Cl1 Ge2 H4 I1 K2 [Pm] was studied in PBEsol, where its directional harmonic mean hole mass ⟨1/m<sub>h</sub>*⟩⁻¹ equals 1.570 m0.

Within r2SCAN, Mo2 Pt1 Rh1 [Cmmm] (+2.25% shear deformation between [100] and [010]) is found to have an average nearest-neighbour interatomic distance of 2.715 Å, a shortest Pt–X distance (X in the first shell) of 2.715 Å and a maximum distance from Pt to its first-shell neighbors of 2.806 Å.

Within LDA, In1 Ni3 [P6<sub>3</sub>/mmc] is found to have a total magnetic moment per atom of 0.1 μB per atom.

Within PET-MAD-S 1.6 (machine-learned potential), Hg3HfSe2Br6 [P21/c] is found to have an isotropic shear modulus μ (Hill approximation) of 9.18 GPa, a Young's modulus (Voigt–Reuss–Hill average) of 23.78 GPa, a largest normal-mode wavenumber at the simulation cell's Brillouin-zone center of 223.9 cm-1, a Hill-averaged Poisson ratio of 0.295, an aggregate compressional wave velocity V<sub>P</sub> of 2.229 km/s and an aggregate shear-wave velocity V<sub>S</sub> of 1.202 km/s.

Within PBEsol, Au1 Cu2 Sn4 [C2/m] is found to have a volume per atom of 21 Å³/atom.

Hf2MnIn [P4/mmm] was studied in AM05, where its electronic DOS in a window of about ±0.2 eV centered on the Fermi energy equals 0.392 states/eV per atom, its Fermi velocity averaged over the Fermi surface equals 2.815 10⁵ m/s, its isotropic shear modulus μ (Hill approximation) equals 51.98 GPa, its Young's modulus (Voigt–Reuss–Hill average) equals 137.2 GPa, its elastic stiffness coefficient c<sub>11</sub> equals 247.3 GPa and its elastic stiffness coefficient c<sub>12</sub> equals 79.07 GPa.

Ge2 Sb1 Se1 Te2 [Pm] was studied in MN15-L, where its electronic DOS in a window of about ±0.4 eV centered on the Fermi energy equals 0.214 states/eV per atom.

Within PBEsol, C1 Fe1 Ga1 La2 [P4/mmm] (remark: without LO-TO splitting) is found to have a highest phonon wavenumber at q = 0 (without LO–TO splitting) of 697 cm-1.

Within MS-B86bl, Mg1 Mo3 [Pm-3n] is found to have an enthalpy of formation of 0.3 eV atom⁻¹.

Within GFN1-xTB (tight binding), SnGe7C2 [I-4m2] (-0.75% uniaxial strain along [100]) is found to have a volume per atom of 20 Å³/atom.

Within MACE-MPA-0 (machine-learned potential), As1 Co1 La1 [I4<sub>1</sub>md] is found to have an elastic stiffness coefficient c<sub>44</sub> of 35.49 GPa, a Hill-averaged Poisson ratio of 0.317, an aggregate compressional wave velocity V<sub>P</sub> of 4.311 km/s, an aggregate shear-wave velocity V<sub>S</sub> of 2.230 km/s and a Θ<sub>D</sub> (elastic) of 272.6 K.

Within r2SCAN, an isolated sheet of Se1 Sn1 Te1 is found to have an electron work function of 5.6 eV.

Within rev-vdW-DF2, As2 B1 Ga1 [Aem2] is found to have a calculated E<sub>g</sub> of 0.0 eV.

post-aragonite strontium carbonate was studied in RS-DDH, where its calculated smallest direct gap equals 8.156 eV.

Ba1 F6 Mo1 [R-3] (+2.25% shear deformation between [11-20] and [0001]) was studied in HSE06, where its highest spin moment of any atom equals 1.731 μB.

Within LDA, Fe4 Mo3 Nb1 Ti4 [P2/m] (under 8 GPa pressure) is found to have an electronic DOS in a window of about ±0.4 eV centered on the Fermi energy of 1.075 states/eV per atom.

Within r2SCAN+D3(BJ), TiVSn2S8 [P2/m] (-1% biaxial strain in the (001) plane) is found to have a volume per atom of 20 Å³/atom.

Within SevenNet-0 (machine-learned potential), Au3 Bi1 Na2 P1 Rb1 [R3m] (remark: doubtful: it relaxed to a cell whose proportions differ from the given one's by over 8%) is found to have a bulk modulus K of 19 GPa.

Within PET-OMat-S (machine-learned potential), Co4 Ni1 Ru1 Ti4 [P4/mmm] (-1.5% biaxial strain parallel to (001)) is found to have a volume per atom of 13 Å³/atom.

Au2 In1 Ti3 [P4/mmm] (under 4 GPa pressure) was studied in r2SCAN-L, where its electronic DOS in a window of about ±0.2 eV centered on the Fermi energy equals 0.772 states/eV per atom and its DOS spin polarization near E<sub>F</sub> equals 10.89 %.

Al3 La3 Rh1 Sn2 [P-62m] was studied in BLYP (remark: doubtful: it includes the strain energy of another functional's geometry), where its enthalpy of formation equals -0.7 eV atom⁻¹.

Within r2SCAN+D3(BJ), Pt1 Ta1 Te5 [Cmcm] (+1.5% biaxial strain parallel to (010)) is found to have a volume per atom of 29 Å³/atom.

La1 O8 Ta2 Y1 [I-4] was studied in r2SCAN, where its volume per atom equals 13 Å³/atom.

Within r2SCAN, As5 Ga3 In2 [Imm2] is found to have a unit cell dimension a of 4.127 Å, a b of 20.72 Å, a length of lattice vector c of 5.832 Å, a mass density of 5.416 g/cm^3, an average nearest-neighbour interatomic distance of 2.486 Å and a shortest As–X distance (X in the first shell) of 2.449 Å.